Computed values

## AlBN2 (P-4m2)
LDA results
cell volume per atom: 7.9 Å3/atom

## Co4 Cr3 Ge2 (#164)
HSE06 results
remark: doubtful: the cell isn't fully relaxed
magnetization M: 1.10 Bohr magnetons per atom

## Zr3Rh2In3 (P-62m)
PBEsol results
E_f: -0.63 eV atom⁻¹

## As2 Ca1 Si1 (#122)
PBEsol results
remark: without LO-TO splitting
highest-frequency Γ mode without LO–TO splitting: 411 cm-1

## Hf1 S3 Se1 Ta1 (#156)
rVV10 results
cell volume per atom: 22.0 Å3/atom

## H4 Sn1 (#15), at a pressure of 8 GPa
HSE06 results
calculated band gap: 3.71 eV

## Al1 In2 N2 P1 (#156)
TASK results
density of states within about 0.4 eV of the Fermi energy: 0.036 states/eV per atom

## ordered AgCl0.75Br0.25 (#121)
GFN1-xTB (tight binding) results
directionally averaged hole effective mass (harmonic mean): 1.483 m_e
arithmetic mean of the Voigt and Reuss shear moduli: 5.42 GPa
Hill Young's modulus E_H: 15.55 GPa
C11: 44.50 GPa
C12: 38.04 GPa

## Al1 Cd1 Y1 (#194)
r2SCAN results
E_f: -0.45 eV atom⁻¹

## Ga3 Ni1 Rh2 (#123)
MS1 results
density of states within about 0.2 eV of the Fermi energy: 0.421 states/eV per atom

## Mg2 Se4 Te1 Zn3 (#44), at a pressure of 2 GPa
r2SCAN results
distance from zinc to the furthest atom in its first coordination sphere: 2.584 Å
relative volume variation: -3.324 %

## B1 Ga1 N1 Sb1 (#26)
r2SCAN results
cell volume per atom: 17.2 Å3/atom

## VFe3O6 (R3)
PBEsol results
remark: not the ground state
E_f: -1.53 eV atom⁻¹

## Cs1 In1 O8 W2 (#164)
PBEsol results
ε(0): 6.2

## K2 S4 Sn1 Th1 (#10)
r2SCAN+SOC results
cell volume per atom: 28.1 Å3/atom

## Al1 Cr6 Ge1 (#200)
MACE-MPA-0 (machine-learned potential) results
minimum optical phonon frequency ω_min at the Γ point (imaginary modes negative): 151.5 cm-1